Simulation summary

* Y3Sc5O12 [Ia-3d]: DFT-r2SCAN bulk modulus 146 GPa
* CaV4O8 [Cm]: r2SCAN+U volumetric mass density 4.25 g/cm3, ΔE vs. competing phases 99 meV per atom
* Sr2AlNbO6 [Fm-3m]: an optimally tuned hybrid (PBE-based, with a spin-orbit correction) calculated E_g^dir − E_g (optimally tuned hybrid) 0.00 eV
* YBi2O4I [P4/mmm]: r2SCAN+rVV10 calculated electronic band gap 1.8 eV
* Na2PtH2F8 [C2/m]: DFT-r2SCAN volumetric mass density 4.42 g/cm3, ΔE vs. competing phases -10 meV per atom, atomization energy per atom 3.62 eV per atom
* Ti6CO2 [P-31m], point defect N_{i}: DFT-r2SCAN E_b of one added N atom 3.71 eV, ΔV_rel(N_i) 2.5 Å3, change in total cell magnetisation on addition of one nitrogen atom 0.00 μB
* MgGaVO4 [P4122]: r2SCAN+U volumetric mass density 4.81 g/cm3, ΔE vs. competing phases -11 meV per atom
* ScMoO4 [P-1], neutral point defect Va_{Sc}, under scandium-rich conditions: DFT-r2SCAN formation enthalpy 7.1 eV
* (110) Ni5Al3 surface [Cmmm], treated as non-magnetic: DFT-r2SCAN specific surface energy 2.3 J/m²
* La10Sn4O3 [I4/mmm]: r2SCAN+rVV10 bulk modulus 71 GPa
* Hf3Se [Cmcm]: DFT-r2SCAN net magnetic moment μ 0.0 Bohr magnetons per atom
* MAX-phase Nb2GaC: DFT-r2SCAN heat of formation -0.6 eV per atom